Ta5CrS4 (Aem2) by r2SCAN meta-GGA => bulk modulus B 120 GPa
LiCuCdSiSe4 (P21/c) by r²SCAN+rVV10 => bulk modulus B 43 GPa
GaZn23Ni34NaGe5 (Amm2) by r2SCAN meta-GGA => bulk modulus B 163 GPa
Sr9Ge2S8 (P2) by r2SCAN meta-GGA => bulk modulus B 41 GPa
Ga3InTe4 (P2/m) by r²SCAN+rVV10 => bulk modulus B 22 GPa
Au3CuTi4 (Pmm2) by DFT (PBEsol) => bulk modulus B 152 GPa
AlGaZnCdSbAsS2 (P2_1) by r2SCAN meta-GGA => bulk modulus B 63 GPa
Ga4Pd5Ca2 (Fmmm) by r2SCAN meta-GGA => bulk modulus B 96 GPa